- (-111)-oriented monoclinic HfO2 after surface hydroxylation (2.3 × 10¹⁴ terminal and 2.3 × 10¹⁴ bridging OH groups/cm²), Hf atom (in Cl2HHfO; bonded to O and 2 Cl, and to 3 O of the surface) of the adsorbed product of the step O-HfCl3* + H2O → O-HfCl2(OH)* + HCl (earlier: HfCl4 binds at O-H and loses Cl as HCl), coverage 0.76 per nm²: PBEsol ΔSCF on r2SCAN+rVV10 geometries (remark: its lab check passed, but had no case like this; its calibration, in a metal, may not carry over; the product may have lower forms; less sure for a transition metal in a compound) Hf 4f7/2 XPS binding energy referred to the vacuum level of the surface before adsorption and calibrated to a single measured peak 21.46 eV